Computed values

NbO4V (I4_1/a, No. 88), (001) facet, film thickness 10.1 Å by DFT (PBEsol) (remark: doubtful: the cells may differ in a second way, such as a distortion that only some of them made, so their differences needn't come from the stated change) => surface energy σ 0.3 J/m^2
Co3Cu10Ni (C2, No. 5) by HSE06 hybrid DFT (remark: doubtful: it includes the strain energy of another functional's geometry) => ΔEf 0.1 eV per atom
Al3B5N5P3 (P1, No. 1), neutral P on the Al site (PAl) (site 3 of 3), periodic cell with 32 atoms by sX-LDA => computed widest gap in the density of states around EF 1.395 eV, computed HOMO-LUMO gap 1.395 eV
AlGa6La (P4/mmm, No. 123), neutral H interstitial (H_i), periodic cell with 32 atoms by HSE06 hybrid DFT => D(E) averaged from about 0.4 eV below to about 0.4 eV above EF 0.286 states/eV per atom
ScHfGa6 (P4/mmm), neutral Sc-on-Ga antisite (next to 8 Ga and 4 Hf), 32-atom cell, from the pure elements by rev-vdW-DF2 (remark: doubtful: it includes the strain energy of another functional's geometry) => formation energy -0.3 eV
As2BaCuMg (I-4m2, No. 119), (100) facet, film thickness 6.3 Å by DFT (PBEsol) => E_vac − EF 3.5 eV
InIr2Ti (P4/mmm, No. 123) by optB86b-vdW => D(E) averaged from about 0.2 eV below to about 0.2 eV above EF 0.440 states/eV per atom, mean carrier speed at the Fermi energy 5.549 10⁵ m/s
CsF6In2K (R3, No. 146) by r2SCAN meta-GGA (remark: doubtful) => electron effective mass 0.93 mₑ